First-principles data

We ran ωB97M-V/SMD//B3LYP-D4 on the splitting of the silicon model compound SiH(SiH₃)₂-SiH₃ at the Si-Si bond by the OH⁻ anion in water (explicit solvation by 2 further H2O, 1 mol dm⁻³ etchant, by an associative mechanism) (remark: this method missed its lab check; the change with temperature is unreliable) and found that its free energy of activation ΔG_act (80 °C, max. rise from reactants or any prior minimum) is 55.6 kJ/mol and its log10 k (Eyring, per bond, k in s⁻¹, 80 °C, 1 M etchant) is 4.6.

We ran RPBE on substitutional P on Co sites at the CoSi(001)/TiN(111) interface (B20 CoSi, N-terminated TiN) (one solute atom per 1.15 nm², with TiN strained 1.5% and -2.4% to fit a 6:15 surface-cell match at 0° rotation) (remark: not checked against measurements; an idealized interface, with no sites tried inside the TiN; the host has moments that may be an artifact; the interface was relaxed in a higher electronic state; the solute relaxes over 1 Å off that site) and found that its E_seg,min (from a substitutional site in bulk CoSi, negative if bound) is -3.19 eV.

When Al(CH₃CH(CH₂)CH₃)3/RuAl(110) (Al/Ru-terminated) is calculated with r2SCAN+rVV10//rev-vdW-DF2 (remark: the same calculation in rev-vdW-DF2 missed its lab check; the slab's lower magnetic state isn't used), the surface binding energy of the adsorbate, Eb (negative if bound) is -3.06 eV and the E_f [reference phases: Al(s), CH₄(g), H₂(g)] is 5.71 eV.

We ran HSE06 on r2SCAN geometries on an In atom (bonded to 5 O; 2.91 Å from the defect) at interstitial H (charge +1; as a hydroxyl; nearest metals In at 2.6 Å, In at 2.7 Å, In at 2.8 Å, In at 2.9 Å and Ga at 3.1 Å) in amorphous multicomponent oxide with In, Ga and Zn cations in a mole ratio of 4:2:3 (remark: such values missed their lab check, which had only other elements; a learned potential made the glass) and found that its nuclear quadrupole interaction constant C_Q(¹¹⁵In) is -136 MHz.

We ran r2SCAN+rVV10 on a shorted metal/Al₀.₈₆Sc₀.₁₄N/metal structure ((0001)-oriented wurtzite film, Co(0001) electrodes) (8 cation planes thick, ordered alloy with zigzag chains of the rarer cation, hcp Co strained to fit the film, abrupt single-domain model, at the interface that the polarization points away from) (remark: not checked against measurements; an electrode reconstructed) and found that its interplanar distance from the film's interfacial cation layer to the nearest electrode plane is 2.45 Å, its buckling of the interfacial electrode plane is 0.37 Å, its total Bader charge in the interface-side half of the electrode slab is 3.21 e/nm², its mean magnetic moment in the electrode's first plane is 1.85 μB, its mean Bader charge on the outermost nitrogen atoms of the film is -2.07 e and its maximum height of the film's N atoms above its outermost cation plane is 0.74 Å.

When the gas-phase oxygen transfer Rh(hfac)(CO) + N2O → RhO(hfac)(CO) + N2 (hfac: hexafluoroacetylacetonate) is calculated with ωB97M-V//ωB97X-D3(BJ) (remark: this method missed its lab check on transition metals' reaction enthalpies), the ΔH of reaction at 298 K is -143.6 kJ/mol, the reaction Gibbs energy ΔrG at 100 °C and 1 bar is -146.1 kJ/mol, the reaction Gibbs energy ΔrG at 200 °C and 1 bar is -146.8 kJ/mol, the reaction Gibbs energy ΔrG at 300 °C and 1 bar is -147.6 kJ/mol and the reaction Gibbs energy ΔrG at 400 °C and 1 bar is -148.4 kJ/mol.

When the band of the bend of OH bonded to Hf and Si (mixed with the Si-O stretch of O bonded to Hf and Si; 2 modes per cell) at the reacting site after the step O-HfBr3* + NH3 → O-HfBr2(NH2)* + HBr (earlier: HfBr4 binds at O-H and loses Br as HBr) on α-cristobalite SiO₂(101) slab bearing 4.9 single silanols (≡Si-OH) per square nanometer of surface (A_cell = 1.6 nm²) is calculated with r2SCAN+rVV10 (remark: not checked against measurements; the product may have lower forms), the IR intensity per cell with the field normal to the surface is 540 km/mol.

When a silicon dopant on an indium site complexed with an aluminum dopant on an indium site in c-indium sesquioxide (C1-symmetric defect with net charge +1) is calculated with r2SCAN (remark: the structure may be metastable in r2SCAN; the defect has a further local mode, which wasn't calculated), the ⟨d(Si–O)⟩ over 4 O neighbors of the defect Si is 1.687 Å, the ⟨d(Al–O)⟩ over 2 O neighbors of the defect Al is 1.846 Å and the total magnetic moment (spin contribution) is 0 Bohr magnetons.